| crystal | case | functional | substitution energy [eV] |
|---|---|---|---|
| rocksaline MgMoN2 | Cd_Mg, 1 in every 8 substituted | SG4 | 4.17 |